orthorhombic RaPd2Ge (#59) by r2SCAN meta-GGA → net spin moment 0.0 μ_B/atom
monoclinic SnO2 (stannic oxide) (#10) by DFT-LDA → net spin moment 0.0 μ_B/atom
monoclinic CsRbPd2Te4 (#13) by r2SCAN+rVV10 → net spin moment 0.0 μ_B/atom
tetragonal TlHg2InTe4 (#121) by r2SCAN+rVV10 → net spin moment 0.0 μ_B/atom